According to r2SCAN meta-GGA, AlInNa2S4 (I-4) (cell parameters taken from Na2InAlSe4) has a theoretical energy gap of 2.8 eV.

According to DFT (PBEsol), AlGa4As3Sb2 (Imm2) has an atomic volume of 25 Å³ per atom.